Computed values

According to r²SCAN, CaNi2GeAs [I4mm] has a NN Ni–Ge separation of 2.34 angstrom, a NN Ni–As separation of 2.35 angstrom and a NN Ca–As separation of 3.14 angstrom.
At the r²SCAN+rVV10 level, C14H11BrClNO [P-1] shows a NN H–O separation of 1.03 angstrom, a NN C–H separation of 1.08 angstrom, a NN C–N separation of 1.29 angstrom, a NN C–O separation of 1.32 angstrom, a nearest-neighbour C–C distance of 1.38 angstrom and a NN C–Cl separation of 1.74 angstrom.
According to r²SCAN, Sr2ZnRuO6 [C2/m] has a NN Ru–O separation of 1.91 angstrom, a NN Zn–O separation of 2.05 angstrom and a NN Sr–O separation of 2.53 angstrom.
At the r²SCAN+rVV10 level, SnLiK2Cl5 [Cmc2_1] shows a NN Li–Cl separation of 2.34 angstrom, a NN Sn–Cl separation of 2.51 angstrom and a NN K–Cl separation of 3.03 angstrom.
At the r²SCAN level, Cs2CrUO12I2 [P2_1/c] shows a NN Cr–O separation of 1.59 angstrom, a NN I–O separation of 1.79 angstrom, a NN U–O separation of 1.79 angstrom and a NN Cs–O separation of 2.95 angstrom.
According to r²SCAN+rVV10, PaPuSe4 [P4/mmm] has a NN Pa–Se separation of 2.92 angstrom and a NN Pu–Se separation of 2.98 angstrom.
According to r²SCAN, Ni4Zr2ScGe4 [Immm] has a NN Ni–Ge separation of 2.39 angstrom, a NN Sc–Ge separation of 2.76 angstrom and a NN Zr–Ni separation of 2.83 angstrom.
According to r²SCAN, Ag4Sc3Ge2 [P-62m] has a NN Ag–Ge separation of 2.62 angstrom, a nearest-neighbour Ag–Ag distance of 2.70 angstrom and a NN Sc–Ge separation of 2.89 angstrom.
At the r²SCAN level, Al10Fe2Y [Cmcm] shows a NN Fe–Al separation of 2.50 angstrom, a nearest-neighbour Al–Al distance of 2.55 angstrom and a NN Y–Al separation of 3.09 angstrom.
According to r²SCAN+U+rVV10, MnAg3Cl8 [C2/m] has a NN Ag–Cl separation of 2.45 angstrom and a NN Mn–Cl separation of 2.49 angstrom.
According to r²SCAN+rVV10, C6H6N2O4 [Pc] has a NN H–N separation of 1.03 angstrom, a NN H–O separation of 1.04 angstrom, a NN C–H separation of 1.08 angstrom, a NN C–O separation of 1.22 angstrom and a NN C–N separation of 1.36 angstrom.
According to r²SCAN, GeO2 [Ima2] has a NN Ge–O separation of 1.73 angstrom.
At the r²SCAN level, Pd5NiMn2 [I4/mmm] shows a NN Mn–Pd separation of 2.71 angstrom, a NN Ni–Pd separation of 2.71 angstrom and a nearest-neighbour Pd–Pd distance of 2.71 angstrom.
According to r²SCAN, Pd4PtCu [P2/m] has a NN Pd–Cu separation of 2.69 angstrom and a NN Pd–Pt separation of 2.70 angstrom.
According to r²SCAN, Zn5FeZr6 [Immm] has a NN Zr–Fe separation of 2.81 angstrom and a NN Zr–Zn separation of 2.84 angstrom.
According to r²SCAN, SnPdY2 [Amm2] has a NN Pd–Sn separation of 2.89 angstrom and a NN Y–Pd separation of 3.04 angstrom.
According to r²SCAN, Al5As3Se3 [Pmm2] has a NN Al–Se separation of 2.32 angstrom and a NN Al–As separation of 2.44 angstrom.
According to r²SCAN, Ni4GeB [C2/c] has a NN Ni–B separation of 2.06 angstrom and a NN Ni–Ge separation of 2.33 angstrom.
At the r²SCAN+rVV10 level, LiTeO2Br [P2_1/m] shows a NN Te–O separation of 1.85 angstrom, a NN Li–O separation of 1.97 angstrom and a NN Li–Br separation of 2.63 angstrom.
According to r²SCAN, Nb2YbLi2O7 [Imm2] has a NN Nb–O separation of 1.87 angstrom, a NN Li–O separation of 2.03 angstrom and a NN Yb–O separation of 2.44 angstrom.
At the r²SCAN+rVV10 level, NaGe3As3 [Pmc2_1] shows a NN Ge–As separation of 2.42 angstrom and a NN Na–Ge separation of 3.00 angstrom.
At the r²SCAN level, AuAg2Sc3 [P4/mmm] shows a NN Sc–Au separation of 2.93 angstrom and a NN Sc–Ag separation of 2.95 angstrom.
At the r²SCAN level, YAu2Zn9 [I41/amd] shows a nearest-neighbour Zn–Zn distance of 2.52 angstrom, a NN Au–Zn separation of 2.62 angstrom and a NN Y–Zn separation of 3.26 angstrom.
According to r²SCAN, Zn6Ni6Sc [Immm] has a NN Ni–Zn separation of 2.41 angstrom, a nearest-neighbour Ni–Ni distance of 2.43 angstrom and a NN Sc–Zn separation of 2.73 angstrom.
According to r²SCAN+rVV10, TiPu2K2S6 [C2/m] has a NN Ti–S separation of 2.48 angstrom, a NN Pu–S separation of 2.75 angstrom and a NN K–S separation of 3.14 angstrom.
At the r²SCAN level, Ga3CoLa8 [P6_3mc] shows a NN La–Co separation of 2.74 angstrom and a NN La–Ga separation of 3.12 angstrom.
According to r²SCAN, Al20Cr2Y [Fd-3m] has a NN Cr–Al separation of 2.54 angstrom, a nearest-neighbour Al–Al distance of 2.69 angstrom and a NN Y–Al separation of 3.11 angstrom.
At the r²SCAN+rVV10 level, Y6GeTe3S2 [C2/m] shows a NN Y–S separation of 2.79 angstrom, a NN Y–Ge separation of 2.80 angstrom and a NN Y–Te separation of 3.11 angstrom.
According to r²SCAN, USbAs [P4/nmm] has a NN U–As separation of 2.91 angstrom and a nearest-neighbour Sb–Sb distance of 2.94 angstrom.
At the r²SCAN level, Co3Si [Pmmn] shows a nearest-neighbour Co–Co distance of 2.42 angstrom and a NN Co–Si separation of 2.42 angstrom.
At the r²SCAN level, ZrAgKSeS2 [P2_1/m] shows a NN Ag–S separation of 2.49 angstrom, a NN Zr–S separation of 2.61 angstrom, a NN Zr–Se separation of 2.66 angstrom and a NN K–S separation of 3.20 angstrom.
According to r²SCAN, RbDyC2O6 [C2/c] has a NN C–O separation of 1.26 angstrom, a NN Dy–O separation of 2.29 angstrom and a NN Rb–O separation of 2.85 angstrom.